Calculated properties

Ga4TeSe2S (space group Cm) (-2.4% biaxial strain in the (001) plane) was studied in LDA, where its energy difference ΔE with respect to the unstrained lattice equals 8.834 meV atom⁻¹ and its avg. in-plane stress (+ = tension) equals -2.647 GPa. HgZn3S4 (space group Pm) (+3% biaxial strain in the (010) plane) was studied in PBEsol, where its energy difference ΔE with respect to the unstrained lattice equals 14.27 meV atom⁻¹ and its avg. in-plane stress (+ = tension) equals 3.676 GPa. Within PET-OMat-S (machine-learned potential), In2Al5As5Sb2 (space group R3m) (+2% biaxial strain in the (0001) plane, other dimensions held) is found to have an energy difference ΔE with respect to the unstrained lattice of 8.593 meV atom⁻¹ and an avg. in-plane stress (+ = tension) of 2.416 GPa. Within r2SCAN, Tl8C4Te2SeS (space group R3m) (+1% biaxial strain in the (11-20) plane) is found to have an energy difference ΔE with respect to the unstrained lattice of 1.017 meV atom⁻¹ and an avg. in-plane stress (+ = tension) of 0.729 GPa. Within CHGNet 0.3.0 (machine-learned potential), TaTiN2 (space group P4/mmm) (+0.8% biaxial strain in the (001) plane) is found to have an energy difference ΔE with respect to the unstrained lattice of 1.081 meV atom⁻¹ and an avg. in-plane stress (+ = tension) of 1.889 GPa. Within MACE-MPA-0 (machine-learned potential), ZrO2 (space group P42/nmc) (+1% uniaxial strain along [110]) is found to have an energy difference ΔE with respect to the unstrained lattice of 1.401 meV atom⁻¹ and a σ (uniaxial, tension positive) of 3.813 GPa. Ga5P2As3 (space group I-4m2) (-1% uniaxial strain along [100]) was studied in GFN1-xTB (tight binding), where its energy difference ΔE with respect to the unstrained lattice equals 0.653 meV atom⁻¹ and its σ (uniaxial, tension positive) equals -0.915 GPa. Within TPSS, AlSb (aluminium antimonide) (+1.6% biaxial strain in the (001) plane) is found to have an energy difference ΔE with respect to the unstrained lattice of 3.684 meV atom⁻¹ and an avg. in-plane stress (+ = tension) of 1.232 GPa. Within LDA, Hf3ZrO8 (space group C2/m) (-3% biaxial strain in the (001) plane) is found to have an energy difference ΔE with respect to the unstrained lattice of 21.92 meV atom⁻¹ and an avg. in-plane stress (+ = tension) of -9.420 GPa. CdZnS2 (space group P-4m2) (-0.5% biaxial strain in the (110) plane) was studied in SevenNet-l3i5 (machine-learned potential), where its energy difference ΔE with respect to the unstrained lattice equals 0.210 meV atom⁻¹ and its avg. in-plane stress (+ = tension) equals -0.294 GPa. Within PET-MAD-S 1.6 (machine-learned potential), GeSiO4 (space group I-4) (+2.25% biaxial strain in the (001) plane, other dimensions held) is found to have an energy difference ΔE with respect to the unstrained lattice of 2.602 meV atom⁻¹ and an avg. in-plane stress (+ = tension) of 1.217 GPa. Within PET-OMAD-S (machine-learned potential), Rb2Mg8YLuSb8 (space group C2/m) (-1% biaxial strain in the (001) plane) is found to have an energy difference ΔE with respect to the unstrained lattice of 1.410 meV atom⁻¹ and an avg. in-plane stress (+ = tension) of -0.800 GPa. shandite Co3In2S2 (+0.75% shear strain between [0001] and [11-20]) was studied in SevenNet-0 (machine-learned potential), where its energy difference ΔE with respect to the unstrained lattice equals 0.102 meV atom⁻¹ and its tangential stress equals 0.274 GPa. Within SevenNet-l3i5 (machine-learned potential), CdZn3SSe3 (space group R3m) (+2% uniaxial strain along [1-100]) is found to have an energy difference ΔE with respect to the unstrained lattice of 1.611 meV atom⁻¹ and a σ (uniaxial, tension positive) of 1.095 GPa. Cs2SnGeBr3Cl3 (space group Pmmm) (+3% biaxial strain in the (001) plane) was studied in PBEsol (remark: doubtful), where its energy difference ΔE with respect to the unstrained lattice equals 9.896 meV atom⁻¹. Zr2TiN3 (space group P21/m) (-1% biaxial strain in the (010) plane) was studied in SevenNet-0 (machine-learned potential), where its energy difference ΔE with respect to the unstrained lattice equals 2.907 meV atom⁻¹ and its avg. in-plane stress (+ = tension) equals -4.060 GPa. Ga2Al2P3As (space group Amm2) (+3.6% shear strain between [001] and [010]) was studied in GFN1-xTB (tight binding), where its energy difference ΔE with respect to the unstrained lattice equals 3.899 meV atom⁻¹ and its tangential stress equals 1.640 GPa. Within PET-MAD-S 1.6 (machine-learned potential), GaAlAsSb (space group R3m) (+1% biaxial strain in the (10-10) plane) is found to have an energy difference ΔE with respect to the unstrained lattice of 2.065 meV atom⁻¹ and an avg. in-plane stress (+ = tension) of 1.217 GPa. Al2PAs (space group P3m1) (-1% uniaxial strain along [0001]) was studied in PBEsol, where its energy difference ΔE with respect to the unstrained lattice equals 1.079 meV atom⁻¹ and its σ (uniaxial, tension positive) equals -1.486 GPa. Within MACE-MPA-0 (machine-learned potential), HfSn2SiO8 (space group Cmmm) (-1.5% biaxial strain in the (001) plane) is found to have an energy difference ΔE with respect to the unstrained lattice of 5.489 meV atom⁻¹ and an avg. in-plane stress (+ = tension) of -5.309 GPa. Within PET-OMat-S (machine-learned potential), WRuIr2O8 (space group Cmmm) (+1% biaxial strain in the (010) plane, other dimensions held) is found to have an energy difference ΔE with respect to the unstrained lattice of 4.473 meV atom⁻¹ and an avg. in-plane stress (+ = tension) of 6.315 GPa. Within MACE-MPA-0 (machine-learned potential), In7GaAs8 (space group Pm) (-2.25% biaxial strain in the (001) plane, other dimensions held) is found to have an energy difference ΔE with respect to the unstrained lattice of 12.28 meV atom⁻¹ and an avg. in-plane stress (+ = tension) of -3.169 GPa. Sr2HfTiO6 (space group P4/mmm) (+1% biaxial strain in the (001) plane) was studied in PBEsol, where its energy difference ΔE with respect to the unstrained lattice equals 2.912 meV atom⁻¹ and its avg. in-plane stress (+ = tension) equals 3.862 GPa. Within CHGNet 0.3.0 (machine-learned potential), LiAg3Cl4 (space group P-43m) (-3% biaxial strain in the (001) plane) is found to have an energy difference ΔE with respect to the unstrained lattice of 0.048 meV atom⁻¹ and an avg. in-plane stress (+ = tension) of -0.050 GPa.